Within r²SCAN, monoclinic Ba4AgN (space group P21/c, No. 14) is found to have an energy of formation of -0.35 eV per atom. Within HSE06, orthorhombic NaInOS (space group Pmc21, No. 26) is found to have a theoretical band gap of 3.17 eV. trigonal Rb3RuO5 (space group P3121, No. 152) was studied in r²SCAN, where its energy above hull equals 0.0 meV/atom, its cohesive energy equals 3.94 eV/atom and its density equals 4.20 g/cm³. Within r²SCAN, Sr2PtCu (space group P21/m) is found to have a field gradient Vzz (Cu) of 4.41 ×10²¹ V/m², a field gradient's asymmetry (Cu) of 0.98, a quadrupole coupling size (Cu) of 23.5 MHz and a highest NQR line (Cu) of 13.5 MHz. Within r2SCAN+rVV10, monoclinic Cs4AgAuP2 (space group C2/m, No. 12) is found to have an electron mass (at 15° from [101]) of 0.32 m_e, an electron mass (at 24° from c) of 0.36 m_e and an electron mass (along b) of 0.52 m_e. monoclinic La2Ir2Si (space group C2/c, No. 15) was studied in r²SCAN, where its mean interband ε2 from 800 to 2500 nm equals 34. Within r2SCAN+U, Na2TiCl4 (space group Pbam) is found to have a shear modulus of 13.3 GPa, a Young's modulus of 34.5 GPa, a Poisson ratio of 0.30, a density of 2.44 g/cm³, a hydrostatic bulk modulus of 28.5 GPa and a universal anisotropy index of 0.19. cubic Ba2TaNbO6 (space group Fm-3m, No. 225) was studied in r²SCAN (remark: With all its spins parallel, the crystal lies 1.3 meV per spin above this order in r2SCAN, which is far less than in the model. So its spins don't follow the model, and none of these values can be relied on), where its mean spins with what they induce (Nb) equals 0.50 μB. Within r²SCAN, monoclinic BaMg11Zn (space group C2/m, No. 12) is found to have a mean Bader charge (Ba) of 1.00 e and a mean Bader charge (Zn) of -3.66 e. orthorhombic Ag2Au3Sb (space group Cmmm, No. 65) was studied in r²SCAN, where its interband ε2 (3 eV) equals 7.6 and its interband ε2 (5 eV) equals 5.0. Within r²SCAN, hexagonal BaC6 (space group P63/mmc, No. 194) is found to have a field gradient Vzz (Ba) of -20.9 ×10²¹ V/m², a field gradient's asymmetry (Ba) of 0.00, a quadrupole coupling size (Ba) of 119 MHz, a highest NQR line (Ba) of 59.7 MHz, a field gradient Vzz (C) of 0.92 ×10²¹ V/m² and a field gradient's asymmetry (C) of 0.01. hexagonal Ba4SrInAl5 (space group P-6m2, No. 187) was studied in r²SCAN, where its wavelength (dip in reflectance) equals 490 nm and its reflectance (dip in reflectance) equals 45 %.